Compound & Space group & Theory & Remark & Highest zone-center phonon [cm⁻¹] \\
\hline
BCFeHf & P4/nmm & PET-OMat-S (machine-learned potential) & not the ground state; without LO-TO splitting & 1056 \\
La3NiRh2Sn3 & P-62m & PBEsol & without LO-TO splitting & 193 \\